DFT results

Crystal & Symmetry & Functional & Remark & Result \\
\hline
Mn₃Fe₃Co₂Ni₄ & P4/mmm & r2SCAN & - & shear modulus of elasticity 83 GPa; Young's modulus 213 GPa \\
YSi on InAlP2(110) & - & r²SCAN with HSE06 band edges & this method failed a lab check: a barrier's change between two contacts on one III–V crystal; this method failed a lab check: a barrier's change between two nitrides or other such compounds on Si or Ge & Schottky barrier to the conduction band 1.06 eV; Schottky barrier to the valence band 1.17 eV \\
Be₃Ga₈GeSi₂B₂As₁₆ & P1 & r2SCAN & - & minimal coincident interface area (MCIA) with Si(001) at 2% tolerance 59 Å²; misfit strain for the best simple lattice match to Si(001) 0.3 % \\
P6222 NbGe2(10-10) on F-43m AlAs(110) & - & r²SCAN+rVV10 & - & shortest distance across the interface 2.47 Å; interface dipole barrier -0.887 eV \\
Ta₄Ni₃B₂ & P-62m & r2SCAN & - & shear modulus of elasticity 103 GPa; Young's modulus 269 GPa \\
film of AlN (0001)A (P6₃mc) on HfO₂ (111) (Fm-3m) & - & r²SCAN+rVV10 & - & shortest distance across the interface 1.81 Å \\
film of SrO (100) (Fm-3m) on Te (10-10) (P3₁21), fit 2 & - & r²SCAN+rVV10 & - & interface separation energy 0.442 J/m²; shortest distance across the interface 2.24 Å; interface dipole barrier -1.29 eV \\
film of CsF (100) (Fm-3m) on CuRhO₂ (01-12) (R-3m) & - & r²SCAN+rVV10 & - & interface separation energy 0.751 J/m²; shortest distance across the interface 2.10 Å; interface dipole barrier -2.48 eV \\
film of TaSi₂ (10-11) (P6₄22) on InTaO₄ (010) (P2/c) & - & r²SCAN+rVV10 & this method failed a lab check: work of separation & interface separation energy 1.74 J/m² \\
tetragonal zirconia-type ZrO₂ (001) with a V (110) overlayer & - & r²SCAN+rVV10 with HSE06 band edges & - & Schottky barrier to the conduction band 1.02 eV \\
Na₂O (111) (Fm-3m)/Sr₂TiO₄ (001) (I4/mmm) heterojunction & - & r²SCAN+rVV10 with HSE06 band edges & - & ΔE_v (film relative to the substrate) 0.431 eV; ΔE_c (film relative to the substrate) 0.488 eV \\
ZnSe (110) (F-43m)/BaTiO₃ (11-20) (R3m) heterojunction, fit 2 & - & r²SCAN+rVV10 with HSE06 band edges & - & ΔE_v (film relative to the substrate) 1.86 eV; ΔE_c (film relative to the substrate) 0.539 eV \\
NaCl (110) (Fm-3m)/InS (100) (Pnnm) heterojunction & - & r²SCAN+rVV10 with HSE06 band edges & - & ΔE_v (film relative to the substrate) -1.63 eV; ΔE_c (film relative to the substrate) 3.17 eV \\
film of CdTe (110) (F-43m) on SrAl₄O₇ (001) (C2/c) & - & r²SCAN+rVV10 & - & shortest distance across the interface 2.17 Å; interface dipole barrier -1.14 eV \\
Fd-3m MgAl2O4(111) on Pnma Mg2SiO4(100) & - & r²SCAN+rVV10 & - & interface separation energy 3.04 J/m²; shortest distance across the interface 1.87 Å; interface dipole barrier 0.305 eV \\
Fm-3m CaF2(110) on R3c BiAlO3(11-20) & - & r²SCAN+rVV10 & - & shortest distance across the interface 2.23 Å \\
film of BiOCl (001) (P4/nmm) on Ge (100) (Fd-3m) & - & r²SCAN+rVV10 & - & interface separation energy 0.408 J/m²; shortest distance across the interface 2.72 Å; interface dipole barrier -0.0213 eV \\
film of IrO₂ (100) (P4₂/mnm) on ZnSb₂O₆ (100) (P4₂/mnm) & - & r²SCAN+rVV10 & this method failed a lab check: work of separation & interface separation energy 3.87 J/m² \\
RbF (100) (Fm-3m)/AgCu₂PS₄ (010) (Pmn2₁) heterojunction & - & r²SCAN+rVV10 with HSE06 band edges & - & ΔE_v (film relative to the substrate) -3.18 eV; ΔE_c (film relative to the substrate) 2.07 eV \\
Ho on AlGaAs2(001) & - & r2SCAN & - & interfacial energy -2.85 J/m² \\
film of Na (100) (Im-3m) on Ba₂PbO₄ (001) (I4/mmm) & - & r²SCAN+rVV10 & this method failed a lab check: work of separation & interface separation energy 0.768 J/m² \\
film of NbSe₂ (0001) (P6₃/mmc) on ZrC (100) (Fm-3m) & - & r²SCAN+rVV10 & - & interface separation energy 0.852 J/m²; shortest distance across the interface 2.86 Å; contact potential difference (CPD) 1.55 eV \\
film of Cr₂AlC (0001) (P6₃/mmc) on Xe (111) (Fm-3m) & - & r²SCAN+rVV10 & - & shortest distance across the interface 4.09 Å; interface dipole barrier 0.257 eV \\
Zr₃Te & Amm2 & r2SCAN & the magnetic order is undecided & maximum local magnetic moment 0.31 μB; saturation magnetisation μ_0M_s 0.00 T; spin polarization ratio at the Fermi energy (absolute value) 0.00 %; energy of the lowest non-ferromagnetic order relative to the ferromagnetic state -3 meV per magnetic atom \\
LaTaO₄ (100) (P2₁/c)/BiFeO₃ (11-20) (R3c) heterojunction & - & r²SCAN+rVV10 with HSE06 band edges & - & ΔE_v (film relative to the substrate) -1.43 eV; ΔE_c (film relative to the substrate) 0.185 eV \\
film of SrF₂ (111) (Fm-3m) on CsS (101) (Immm), fit 4 & - & r²SCAN+rVV10 & - & interface separation energy 0.328 J/m²; shortest distance across the interface 2.78 Å; interface dipole barrier 2.28 eV \\
RbAlF₄ (100) (P4/mbm)/RbNdO₂ (0001) (R-3m) heterojunction & - & r²SCAN+rVV10 with HSE06 band edges & 4f levels left out & ΔE_v (film relative to the substrate) -5.29 eV; ΔE_c (film relative to the substrate) -0.418 eV \\
film of MgCN₂ (01-12) (R-3m) on In₂O₃ (100) (Ia-3) & - & r²SCAN+rVV10 & - & shortest distance across the interface 1.87 Å \\
BN (0001) (P6₃/mmc)/MoS₂ (0001) (R3m) heterojunction & - & r²SCAN+rVV10 with HSE06 band edges & - & ΔE_v (film relative to the substrate) -0.557 eV; ΔE_c (film relative to the substrate) 3.55 eV \\
Pbcn FeAl3Si2(100) on P42/mnm SnO2(101) & - & r²SCAN+rVV10 with HSE06 band edges & this method failed a lab check: a barrier's change between two metals on one substrate & Schottky barrier to the conduction band -0.362 eV; Schottky barrier to the valence band 3.21 eV \\
film of CaO (100) (Fm-3m) on SrTiO₃ (100) (Pm-3m) & - & r²SCAN+rVV10 & - & interface separation energy 1.27 J/m²; shortest distance across the interface 2.14 Å; interface dipole barrier -2.45 eV \\
MgBr₂ (0001) (P-3m1)/GaAs (110) (F-43m) heterojunction, fit 3 & - & r²SCAN+rVV10 with HSE06 band edges & - & ΔE_v (film relative to the substrate) -2.75 eV; ΔE_c (film relative to the substrate) 1.41 eV \\